| formula | symmetry | system | theory | remark | result |
|---|---|---|---|---|---|
| trigonal silicon(IV) oxide | P3_121 | low-quartz structure, stretched by the same strain along both in-plane axes of (11-20), thickness free to change | r2SCAN | - | strain energy (at 16% biaxial strain) 324.3 meV/atom; strain energy (at 18% biaxial strain) 420.9 meV/atom; strain energy (at 20% biaxial strain) 528.3 meV/atom; strain energy (at 22% biaxial strain) 645.6 meV/atom; strain energy (at 24% biaxial strain) 771.7 meV/atom |
| aluminium nitride | P6_3mc | ordered alloy with C substituting for 1 of 8 Al atoms, WZ structure, P3m1 Al7CN8 cell, charge state q = 0, tension ∥ [0001], other σ_ij = 0 | r2SCAN | run without spin, though a magnetic state lies lower at the highest stress | strain energy (at 1% tensile strain) 0.9 meV/atom; strain energy (at 2.5% tensile strain) 5.9 meV/atom; strain energy (at 5% tensile strain) 23.9 meV/atom; strain energy (at 6.2% tensile strain) 37.3 meV/atom; strain energy (at 7.5% tensile strain) 53.4 meV/atom; strain energy (at 8.1% tensile strain) 62.2 meV/atom |
| cubic aluminium | Fm-3m | stretched equally in all directions within (100), thickness unconstrained | r2SCAN | - | strain energy (at 0.8% biaxial strain) 0.9 meV/atom; strain energy (at 2% biaxial strain) 5.4 meV/atom; strain energy (at 4% biaxial strain) 20.1 meV/atom; strain energy (at 6% biaxial strain) 41.5 meV/atom; strain energy (at 8% biaxial strain) 68.6 meV/atom; strain energy (at 9% biaxial strain) 83.5 meV/atom |
| BAs | F-43m | in tension along [110], other stresses relaxed | r2SCAN | - | strain energy (at 15% tensile strain) 217.9 meV/atom; strain energy (at 17.5% tensile strain) 279.7 meV/atom; strain energy (at 20% tensile strain) 344.4 meV/atom; strain energy (at 22.5% tensile strain) 410.8 meV/atom; strain energy (at 25% tensile strain) 477.6 meV/atom; strain energy (at 27.5% tensile strain) 543.2 meV/atom |
| SiC | P63mc | 4H polytype, in shear on (11-20) along [0001], other stresses relaxed | r2SCAN | - | strain energy (at 21% shear strain) 235.2 meV/atom; strain energy (at 24.5% shear strain) 314.6 meV/atom; strain energy (at 28% shear strain) 402.5 meV/atom; strain energy (at 31.5% shear strain) 497.7 meV/atom |
| monoclinic hafnium dioxide | P2_1/c | baddeleyite form with β = 100° and a < b < c, stretched by the same strain in all directions in the (010) plane, thickness unconstrained | r2SCAN | past the first instability in r2SCAN | strain energy (at 5% biaxial strain) 53.7 meV/atom; strain energy (at 6% biaxial strain) 74.9 meV/atom; strain energy (at 7% biaxial strain) 96.4 meV/atom; strain energy (at 8% biaxial strain) 116.4 meV/atom |
| cubic molybdenum | Im-3m | hydrostatic tensile loading | r2SCAN | past the first instability in r2SCAN | strain energy (at 6% mean linear strain) 356.1 meV/atom; strain energy (at 8% mean linear strain) 595.8 meV/atom; strain energy (at 10% mean linear strain) 876.4 meV/atom; strain energy (at 12% mean linear strain) 1188.4 meV/atom; strain energy (at 14% mean linear strain) 1523.8 meV/atom; strain energy (at 16% mean linear strain) 1875.7 meV/atom |
| orthorhombic nickel monosilicide | Pnma | isostructural with MnP, axes chosen so that b < a < c, one-dimensional strain normal to (100), lateral dimensions held constant | r2SCAN | - | strain energy (at 1.2% tensile strain) 1.6 meV/atom; strain energy (at 3% tensile strain) 9.6 meV/atom; strain energy (at 6% tensile strain) 35.0 meV/atom; strain energy (at 9% tensile strain) 73.4 meV/atom; strain energy (at 12% tensile strain) 122.3 meV/atom; strain energy (at 15% tensile strain) 178.5 meV/atom |
| tetragonal moly disilicide | I4/mmm | C11b, tension ∥ [100], all other σ_ij = 0 | r2SCAN | past the first instability in r2SCAN | strain energy (at 15% tensile strain) 275.3 meV/atom; strain energy (at 16.4% tensile strain) 321.0 meV/atom; strain energy (at 17.5% tensile strain) 354.6 meV/atom; strain energy (at 18.1% tensile strain) 373.6 meV/atom; strain energy (at 18.8% tensile strain) 391.9 meV/atom; strain energy (at 20% tensile strain) 425.5 meV/atom |
| gallium monoarsenide | F-43m | ordered alloy with P substituting for 1 of 4 As atoms, Ga4As3P (P-43m), uncharged cell, stretched in the [111] direction with all other strains free to relax | r2SCAN | - | strain energy (at 15% tensile strain) 176.8 meV/atom; strain energy (at 17.5% tensile strain) 222.5 meV/atom |
| Si | Fd-3m | ordered alloy with Mg on 1 of 16 Si sites, neutral Si15Mg cell of symmetry F-43m, in shear on (111) along [11-2], other stresses relaxed | r2SCAN | - | strain energy (at 42% shear strain) 252.2 meV/atom |
| monoclinic gallia | C2/m | β-Ga2O3 structure type with b < c < a and β = 104°, under (010) biaxial tension, equal in-plane strains, zero out-of-plane normal stress | r2SCAN | past the first instability in r2SCAN | strain energy (at 14% biaxial strain) 327.4 meV/atom; strain energy (at 16% biaxial strain) 394.9 meV/atom |